DFT results

r2SCAN shifted to the HSE06 gap predicts that Cu1 Eu1 S2 Se1 Y1 (Cmcm, no. 63) has a refractive index at 589 nm (along a) of 2.44, a refractive index at 589 nm (along b) of 2.49 and a refractive index at 589 nm (along c) of 2.47.
r2SCAN meta-GGA predicts that Ca1 Ni4 Sn12 (Im-3, no. 204) has a states at Fermi level with spin-orbit coupling of 0.43 per eV per atom.
r2SCAN meta-GGA gives Y3Mg3ZnGa2 (P-62m) an interband ε2 (0.5 eV) of 38, an interband ε2 (0.75 eV) of 34, an interband ε2 (1 eV) of 39, an interband ε2 (1.25 eV) of 33, an interband ε2 (1.5 eV) of 30 and an interband ε2 (2 eV) of 25.
r2SCAN meta-GGA gives Ir2 Rh7 (P-31m, no. 162) a volume of 13.8 Å³/atom.
r2SCAN meta-GGA gives K4AgNp3O12 (Im-3m) a formation energy of -2.56 eV/atom.
r2SCAN meta-GGA gives Ru1 Se2 Zr6 (P-62m, no. 189) an interband ε2 (3 eV) of 15 and an interband ε2 (5 eV) of 8.8.
r2SCAN meta-GGA gives Al1 Cu3 Ni2 (Cmmm, no. 65) an interband ε2 (3 eV) of 11 and an interband ε2 (5 eV) of 7.0.
r2SCAN meta-GGA gives CoHC<sub>5</sub>O<sub>4</sub> (C2/m, no. 12) an electron density of states mass of 0.88 m_e, an effective density of conduction states at 300 K of 2.1e+19 per cm³, a distance to the next conduction band of its spin of 0.35 eV, a distance to the conduction bottom of the other spin of 0.25 eV, a hole mass of 7.7 m_e and a hole density of states mass of 4.2 m_e.